{"formula": "BeCr2O7", "sg": "P42/m", "xc": "r2SCAN+U", "calculated band gap [eV]": 2.51}